First-principles data

According to r²SCAN, GaAlP2 (P3m1) (-2% uniaxial strain along [11-20]) (remark: without LO-TO splitting) has a highest Γ-point phonon frequency of 447 cm-1.